Q: What does r²SCAN+rVV10 give for Rb4BiNp3S8 (R-3m)?
A: The magnetic moment per atom is 0.75 μB/atom.

Task: estimate the r²SCAN+rVV10 result for Na2UBr6 (P-31m).
Answer: magnetic moment per atom 0.00 μB/atom

Q: What does r²SCAN+U give for MgMnO3 ilmenite?
A: The magnetic moment per atom is 0.60 μB/atom.

Q: What does r²SCAN+rVV10 give for K3Bi3NpS8 (R-3m)?
A: The magnetic moment per atom is 0.00 μB/atom.

Q: What does r²SCAN+rVV10 give for C20H32Cl2MnN4O12 (P-1)?
A: The magnetic moment per atom is 0.07 μB/atom.

Q: What does r²SCAN give for TiV2Au (P42/mmc)?
A: The magnetic moment per atom is 0.00 μB/atom.

Q: What does r²SCAN give for V13Mo2 (P-1)?
A: The magnetic moment per atom is 0.08 μB/atom.

Task: estimate the r²SCAN result for MnPd2Au5 (Pbam).
Answer: magnetic moment per atom 0.00 μB/atom